DFT results

Formula	Symmetry	System	Theory	Remark	Result
a-In-Sn-O (In:Sn = 1:1) containing an H_i defect	-	charge -1, as a hydroxyl whose O is bonded to In at 2.19 Å, Sn at 2.26 Å, In at 2.29 Å, with the next O 1.63 Å from H	r²SCAN	a learned potential made the glass; this method's wavenumbers just missed their lab check	O-H stretching frequency in the harmonic approximation 2940 cm⁻¹; d(O–H) 1.005 Å; q_Bader(H) 0.62 e
CoSi2	Fm-3m, cubic	(111) cleavage through a layer of substitutional Ir on Co sites, fluorite-type structure, 2.05 Ir per nm² or 1 per 4 primitive cells of the plane, neutral cell, cut between atomic planes 1.53 Å apart, with Si outermost on both sides	PBEsol on rescaled r2SCAN geometries	not checked against measurements	change in relaxed ideal work of fracture per Ir atom (energy at the new surface minus that in the bulk, negative if embrittling) -0.43 eV; relative change in relaxed work of separation with respect to the pure crystal -4.1 %; Griffith work of fracture after relaxation (both fracture surfaces together) 3.28 J/m^2
the reactant complex of the gas-phase abstraction Ru(C2H5)Cp(CO)2 + Cl → Ru(CH3CH)Cp(CO)2 + HCl	-	doublet	ωB97X-D3(BJ)	-	entropy change from the isolated reactants at 298 K and 1 bar -115.6 J/(mol K); bond length d_Ru–Cl of the additional bond between the two reacting species 2.70 Å; MBO(Ru–Cl) for the additional bond between reactants 1 and 2 0.58; q_Hirshfeld (first reactant fragment) 0.35 e; α minus β electron population on the first reactant's atoms 0.74
TiSi	Pnma, orthorhombic	Si lattice sites left vacant at random, 3.1 per 100 lattice sites, or 6% of the Si sites, begun with parallel moments, atoms at rest, averaged over directions	r2SCAN + Kubo-Greenwood on PBEsol geometries	may be somewhat high, as the method gives the perfect crystal a resistivity too; the host has few or slow carriers, so it may be off severalfold; this functional tends to overestimate metals' moments; relaxed without spin	spin-up residual resistivity (spin parallel to the initial moments) 250 μΩ·cm; spin-resolved residual resistivity for spin opposite to the starting magnetization 290 μΩ·cm
bare β-Ga2O3(010)	-	surface Ga atom (bonded to 5 O; 1.8 Å below the adsorbate-free surface's top heavy atom) beside reacted SiH2Cl2 (split into SiH2 (on O) and 2 × Cl (on Ga)), coverage 0.73 per nm²	HSE06 ΔSCF on r2SCAN+rVV10 geometries	its lab check passed, but had no case like this; the surface is metastable, as it has a lower form; other products may be lower	gallium 2p3/2 core-electron binding energy shift (ΔCEBE) from the same level in the substrate 0.74 eV
4H-SiC with SiO2 films on its polar faces (model 4)	-	C atom (bonded to 1 H at 1.08 Å and 3 C at 1.62 to 1.66 Å; 1.2 Å from the defect's centre; 0.9 Å into the 4H-SiC from the interface at the Si face (0001) of 4H-SiC) at a regular C-C bond with added 2 F (charge -2; 0.2 Å into the amorphous SiO2 from the interface at the Si face (0001) of 4H-SiC) in a stack	HSE	one small model of the interface; the passivant doesn't stay bonded at the defect	carbon partial atomic charge (IAO scheme, ground state) -0.10 e
protolytic elimination of C2H6 from Ga(C2H5)3 + HBr to form Ga(C2H5)2Br in the gas phase	-	-	ωB97M-V//ωB97X-D3(BJ)	-	enthalpy of reaction at 298 K -169.4 kJ mol⁻¹; reaction Gibbs energy ΔrG at 100 °C and 1 bar -170.4 kJ mol⁻¹; reaction Gibbs energy ΔrG at 200 °C and 1 bar -170.9 kJ mol⁻¹; reaction Gibbs energy ΔrG at 300 °C and 1 bar -171.3 kJ mol⁻¹; reaction Gibbs energy ΔrG at 400 °C and 1 bar -171.5 kJ mol⁻¹
gas-phase oxidative addition Rh(C2H4)(acac) + CH3OH -> RhH(C2H4)(CH3O)(acac) (acac = acetylacetonate)	-	acac: acetylacetonate	ωB97M-V//ωB97X-D3(BJ)	this method missed its lab check on activation energies	activation enthalpy at 298 K relative to the separated reactants on the singlet surface 11.5 kJ mol⁻¹